First-principles data

According to r2SCAN+D3(BJ)-ATM, the (100) surface plane of Rh2Sb [Pnma, no. 62] (film thickness 11.4 Å) has a density of states within about 0.4 eV of the Fermi energy of 0.782 states/eV per atom.
According to PBEsol+U, Cu2Ge3O8 [C2/m, no. 12] (remark: not the ground state) has a total magnetic moment per atom of 0.15 Bohr magnetons per atom.
According to GGA-PBEsol, LaLi2NaP2 [P-3m1, no. 164] has a CBM effective mass of 0.41 m_0.
At the HSE level, the (010) surface of CsAsH2 [Cm] (8.9 Å film) shows a calculated lowest direct bandgap of 2.482 eV.
According to HSE, Ni5VP [P4/mmm, no. 123] has a total magnetic moment per atom of 0.30 Bohr magnetons per atom.
At the rVV10 level, Cu2Sb2S5 [C2/m, no. 12] shows a compression modulus of 37 GPa.
At the r²SCAN level, the (010) surface plane of Al2Cs2P2S [C2/m, no. 12] (film thickness 7.9 Å) shows an ionization potential of 4.01 eV.
At the r2SCAN+rVV10 level, a Ni_{Ge} center in Sc3GeTe2 [C2/c, no. 15] (substitution level 1/6) shows a density of states within about 0.4 eV of the Fermi energy of 0.383 states/eV per atom.
At the r²SCAN level, the (010) surface plane of Ga5Co6Hf [Cmmm, no. 65] (film thickness 18.3 Å) shows an E_vac − E_F of 4.80 eV.
At the PET-OMAD-S (machine-learned potential) level, In4AgCu3Zr4Mg4 [P-43m, no. 215] shows a Hill-averaged shear modulus G_H of 27.34 GPa, a polycrystalline Young's modulus (Hill) of 74.20 GPa, a stiffness matrix element C11 of 102.4 GPa, a stiffness matrix element C12 of 78.49 GPa, a stiffness matrix element C44 of 47.08 GPa and a frequency of the highest optical mode at Γ in the computed cell of 256.7 cm-1.
According to r²SCAN, In5Ge [Cmmm, no. 65] has a density of states within about 0.2 eV of the Fermi energy of 0.424 states/eV per atom.
At the rVV10 level, Tc substituting for Os in OsHCl6 [C2/m] (1 in 4) shows an energy of substitution of -1.19 eV.
According to GGA-PBEsol, the (110) surface plane of Cu2LaF6 [C2/m, no. 12] (film thickness 11.1 Å) has a calculated VBM–CBM gap of 0.00 eV.
At the r²SCAN level, Ca4Zn2N2BiSb [Pm, no. 6] shows a formation energy from the elements of -0.88 eV atom⁻¹.
According to HISS, the (100) surface plane of Al5NbTi2 [I4/mmm, no. 139] (film thickness 9.8 Å) has an E_vac − E_F of 4.24 eV.
According to HSE, a Ge_{Si} (q = 0) center (site 2 of 2) in SnSiGe2 [Pmc2_1, no. 26] (32 atoms per supercell) has a calculated widest band gap in the vicinity of the Fermi level of 0.278 eV and a calculated energy gap between occupied and unoccupied states of 0.278 eV.
At the HISS level, the (11-20) surface plane of ZrScPSe [R3m, no. 160] (film thickness 5.5 Å) shows an E_vac − E_F of 3.52 eV.
At the MS0 level, the (010) surface plane of SnAu2BaS4 [I222, no. 23] (film thickness 11.5 Å) shows an ionization potential of 6.06 eV.
At the r²SCAN level, InBa [Cmcm, no. 63] shows a density of states within about 0.2 eV of the Fermi energy of 0.308 states/eV per atom.
At the HSE03 level, an ultrathin sheet of InSb2Te4 [R-3m, no. 166] (1 monolayer) shows an E_vac − E_F of 4.63 eV.
According to r²SCAN, RhRb3F6 [P-1, no. 2] has a calculated widest band gap in the vicinity of the Fermi level of 2.813 eV and a calculated energy gap between occupied and unoccupied states of 2.813 eV.
At the PBEsol+DMFT level, Li substituting for Fe (site 1 of 3) in FeGa [R-3m] (1 in 13) shows a largest lasting magnetic moment of any d shell in the paramagnetic regime of 1.500 μB and a maximum short-time (τ = 0) d-shell moment of 2.165 μB.
According to HSE, the (100) surface of TaNb6 [I4/mmm] (8.2 Å film) has a calculated VBM–CBM gap of 0.00 eV.
According to r2SCAN+D3(BJ), SnPdSe4 [P2/m, no. 10] has a calculated VBM–CBM gap of 0.00 eV.
At the r2SCAN+D3(BJ)-ATM level, a C_{N} center (4-fold site) in VCa2N3 [Cmc2_1, no. 36] (substitution level 1/18) shows a net μ_spin per cell of 1 μB and a maximum spin magnetic moment on a single atom of 0.384 μB.
According to GGA-PBEsol, NiTe2V2O10 [P-1, no. 2] has a lattice parameter along the a axis of 4.721 Å, a unit-cell edge length b of 6.288 Å and a unit-cell edge length c of 6.418 Å.
At the r²SCAN level, the (100) surface plane of Ga5P3As2 [C2, no. 5] (film thickness 8.7 Å) shows a mean nearest-neighbour distance of 2.423 Å, a geometric slab thickness excluding atomic radii of 7.741 Å and a minimum interatomic distance of 2.344 Å.
At the r2SCAN+rVV10 level, a neutral C vacancy (site 4 of 4) in Hf6NbC7 [R-3m] (42-atom cell, from the pure elements) shows a defect formation energy of 1.53 eV.
At the B1WC level, a S_{Sn} (q = 0) center in SnCdAg2S2Se2 [C2, no. 5] (32 atoms per supercell) (remark: doubtful) shows a calculated widest band gap in the vicinity of the Fermi level of 0.761 eV and a calculated energy gap between occupied and unoccupied states of 0.761 eV.
According to HSE, a Pt_{Mn} center in MnCu2AgSe4 [I-42m, no. 121] (substitution level 1/4) has a net μ_spin per cell of 7.104 μB and a maximum spin magnetic moment on a single atom of 4.182 μB.
At the HSE level, Ga4N2PSb [Amm2, no. 38] shows a density of states within about 0.4 eV of the Fermi energy of 0.117 states/eV per atom.
At the GGA-PBEsol level, AgTi3Te6 [R-3, no. 148] shows a lattice parameter along the a axis of 6.553 Å, a unit-cell edge length c of 20.35 Å, a mass per unit volume of 6.695 g/cm3, a mean nearest-neighbour distance of 2.754 Å and a minimum interatomic distance of 2.735 Å.